| Formula | Symmetry | Functional | ρ_calc [g cm⁻³] | Formation energy ΔEcp relative to the most competing phases [meV atom⁻¹] | E_coh per atom [eV/atom] | Density of states at the Fermi level [per eV per atom] | lab value |
|---|---|---|---|---|---|---|---|
| Na₄Sn | I4/m | r²SCAN | 2.42 | 19 | 1.70 | 0.17 | Na4Sn (phase not stated): density 2.315 g/cm³ (298 K) |